According to r2SCAN meta-GGA, Mg3CdRh4Ge2 (Cm) has a mean distance from Mg to its 6 nearest neighbours of 2.819 Å and a mean distance from Cd to its 6 nearest neighbours of 2.822 Å.